Simulation summary

Al5Si (Cmmm), (131) surface
functional: r2SCAN
WF: 4.2 eV

(01-15)-oriented rhombohedral Hf6Zn7 surface (R-3m)
functional: r2SCAN
WF: 3.6 eV